Ba₃Au₂P₄ (#12) by optPBE-vdW → volume 25.7 A^3/atom
chalcopyrite copper gallium telluride by PET-OMat-S (machine-learned potential) → volume 28.2 A^3/atom